Computed values

Compound & Symmetry & Theory & Cell parameter a [Å] & Lattice parameter b [Å] & Lattice constant c [Å] \\
\hline
Ca2Rh4GaSn3 & C222, #21 & DFT-r2SCAN & 6.209 & 6.210 & 10.66 \\